DFT results

PdZr2Te4 in C2/m was studied in r²SCAN+rVV10, where its elastic tensor component C44 equals 38.9 GPa, its elastic tensor component C55 equals 34.6 GPa, its elastic tensor component C66 equals 25.6 GPa, its elastic tensor component C15 equals -3.8 GPa, its elastic tensor component C25 equals 7.5 GPa and its elastic tensor component C35 equals 2.8 GPa.

Within r2SCAN meta-GGA, LaY3Mg4 in P4/mmm is found to have a magnetic moment per atom of 0.0 μB per atom.

Ba2ZnPuS5 in Cmc21 was studied in r²SCAN+rVV10, where its E_VBM − E_VBM(opposite spin) equals 0.20 eV and its E_CBM(opposite spin) − E_CBM equals 1.34 eV.

CaAl in Pmmn was studied in r2SCAN meta-GGA, where its formation energy from the elements equals -0.3 eV per atom.

Within r2SCAN meta-GGA, W3Mn8Al in P3m1 is found to have a DOS at the Fermi level of 0.77 per eV per atom.

Within r²SCAN+U, YbNiO3 in P21/c is found to have an Yb magnetic moment of 0.93 Bohr magnetons.

Within r²SCAN+rVV10, K2SnSeS in P21/m is found to have a selenium 4p band centre (filled states only, valence band top at zero) of -1.91 eV, a S 3p orbital occupancy per atom of 5.1 and a sulfur 3p band centre (filled states only, valence band top at zero) of -1.53 eV.

Within r²SCAN+rVV10, C5H6N3Br in P-1 is found to have a mean net atomic charge of C from Bader analysis of 0.63 e, a mean net atomic charge of H from Bader analysis of 0.14 e, a mean net atomic charge of N from Bader analysis of -1.29 e and a mean net atomic charge of Br from Bader analysis of -0.09 e.

Within r²SCAN+rVV10, ordered W0.5Mo0.5Te0.5SeS0.5 in P3m1 is found to have a shortest Mo–S distance of 2.44 Å, a shortest Mo–Se distance of 2.53 Å, a shortest W–Se distance of 2.54 Å and a shortest W–Te distance of 2.69 Å.

Within r²SCAN+rVV10, Cs2MgCd2Te4 in C2/m is found to have a Cs 5p orbital occupancy per atom of 6.0, a cesium 5p band centre (filled states only, valence band top at zero) of -8.63 eV, a Cd 4d orbital occupancy per atom of 10, a cadmium 4d band centre (filled states only, valence band top at zero) of -8.37 eV, a Te 5s orbital occupancy per atom of 1.9 and a tellurium 5s band centre (filled states only, valence band top at zero) of -10.34 eV.

Li2Cd5O5 in C2/m was studied in r2SCAN meta-GGA, where its lithium electric field gradient (Vzz) equals -0.15 ×10²¹ V/m², its lithium electric field gradient (EFG) asymmetry parameter equals 0.58, its modulus of the lithium nuclear quadrupole coupling e²Qq/h equals 0.144 MHz and its highest zero-field quadrupole resonance frequency of the Li nuclei equals 0.076 MHz.

La2Mg16Pd in R3m was studied in r2SCAN meta-GGA, where its DOS at the Fermi level equals 0.56 per eV per atom.